Simulation summary

Compound	Symmetry	Theory	Remark	Energy relative to the composition-weighted average of Ca3MgO4 and Ca3MgS4 in their Cmmm forms [meV/atom]
Ca3MgO3S	Amm2	MACE-MPA-0 (machine-learned potential)	doubtful: the cell and its end members may not have kept one structure	126.1